Ni2TiMgSb2 in I-42d, point defect Co_Ni, substituted fraction x = 1/8
functional: r2SCAN meta-GGA
substitution energy E_sub: 0.69 eV

diniobium carbide (Nb2C) in P-3m1, point defect O_C, substituted fraction x = 1/9
functional: HSE06 hybrid DFT
substitution energy E_sub: -1.64 eV

B5N2P2As in I-4m2, Al substituting for B (next to 2 N), 1 in 25
functional: DFT (PBEsol)
substitution energy E_sub: -0.15 eV

Co3Ru3Ta2 in P4mm, point defect Pt_Co (next to 4 Co, 4 Ru and 4 Ta), substituted fraction x = 1/12
functional: HSE06 hybrid DFT
substitution energy E_sub: -1.91 eV

AgPd3Ti2 in P4mm, point defect Pt_Ag, substituted fraction x = 1/4
functional: MACE-MPA-0 (machine-learned potential)
substitution energy E_sub: -1.30 eV

Al5Mo in R-3c, point defect Si_Al (next to 9 Al and 3 Mo), substituted fraction x = 1/40
functional: r2SCAN meta-GGA
substitution energy E_sub: 0.75 eV

ordered Si0.5Ge0.5 in P4122, point defect P_Si, substituted fraction x = 1/32
functional: DFT-LDA
remark: doubtful: it includes the strain energy of another functional's geometry
substitution energy E_sub: 0.21 eV

hexagonal tungsten carbide in P-6m2, point defect Fe_W, substituted fraction x = 1/18
functional: AM05
remark: doubtful: it includes the strain energy of another functional's geometry
substitution energy E_sub: 1.89 eV

Sc4SnBiN2 in P-6m2, C substituting for N, 1 in 8
functional: r²SCAN+D3(BJ)
substitution energy E_sub: 2.07 eV

AuCoIr2La6 in R3, point defect Pd_Au, substituted fraction x = 1/4
functional: PET-MAD-S 1.6 (machine-learned potential)
substitution energy E_sub: 0.05 eV

Sn3Sc4Y2O2 in I4/mmm, point defect Ge_Sn (8-fold site), substituted fraction x = 1/9
functional: optPBE-vdW
remark: doubtful: it includes the strain energy of another functional's geometry
substitution energy E_sub: -0.55 eV

InGaS3 in P61, Hf substituting for In, 1 in 6
functional: r2SCAN meta-GGA
substitution energy E_sub: -1.30 eV